DFT results

r2SCAN predicts that copper on Si sites in the tetragonal MoSi2(110) / Ta-terminated WC-type TaN(0001) coincidence interface (site of lowest segregation energy, one solute atom per 0.71 nm², near-coincidence match of 4:9 surface cells, in-plane rotation 0.1°, misfit accommodated by straining TaN 2.8% and 2.5%) (remark: an idealized interface, with no sites tried inside the TaN) has a distance between the copper solute and its closest silicon neighbor of 2.41 Å, a distance between the copper solute and its closest tantalum neighbor of 2.65 Å, a distance between the copper solute and its closest molybdenum neighbor of 2.72 Å, a q_Bader of the Cu solute of -0.34 e, a magnetic moment of the Cu solute (Hirshfeld) of 0.00 μB and a volume of the Voronoi polyhedron around the Cu solute of 14.1 Å^3.